DFT results

DD-PBE0 on HSE06 geometries run on alpha-gallium(III) nitride, substitutional beryllium on the gallium site neighboring substitutional iron on the gallium site, charge 0, spin 3, about C1 symmetry, nucleus: Ga with 4 N at 1.94 to 1.96 Å, 3.22 Å from the atom with the most spin (remark: a state with opposed spins is lower; not HSE06's ground state) finished: nuclear quadrupole coupling constant (NQCC) of gallium-69 = 2.15 MHz, spin density integrated over the atom's Voronoi cell = 0.010 electrons